Simulation summary

Calculations on LiTa3O8 (C2/c) with HSE yield a calculated minimum direct band gap of 5.11 eV, a calculated Eg^SOC of 4.98 eV, a mass density of 8.16 g cm⁻³ and a decomposition energy (negative if stable) of -5 meV atom⁻¹.
When Bi2O3 (P21/c) is measured, the cohesive energy is 1735.6 kJ/mol (298.15 K, enthalpy of atomisation at 298 K). When Bi2O3 (bismite, P21/c) is measured, the density is 9 g/cm³. With r²SCAN, we obtain for HP-Bi₂O₃ (#159) a mass density of 9.64 g cm⁻³, a decomposition energy (negative if stable) of 35 meV atom⁻¹ and an energy of cohesion of 3.87 eV atom⁻¹.
With Boltzmann equation in PET-MAD, on a structure that the potential relaxed and DFT didn't, we obtain for AuPdAgO₄ (#26) (temperature: 300) a κC/(κP + κC) at room temperature (phonon BTE, ML potential) of 1.00 %, a four-phonon scattering fraction for heat-carrying phonons at room temperature (BTE, MLIP) of 8.0 %, a thermal-conductivity-weighted median phonon mean free path at room temperature from the BTE with a machine-learning interatomic potential of 39.7 nm, an a-axis lattice thermal conductivity at room temperature (BTE, machine-learned potential) of 33.21 W/(m K), a lattice thermal conductivity along the b axis at room temperature from the Boltzmann transport equation with a machine-learning potential of 10.21 W/(m K) and a lattice contribution to the c-axis thermal conductivity at room temperature from Boltzmann transport theory with a machine learning potential (MLP) of 2.89 W/(m K).
With r²SCAN, we obtain for Sn₂CuNa₃Ge₂ (210) (#59) a surface energy γ of 0.32 J m⁻².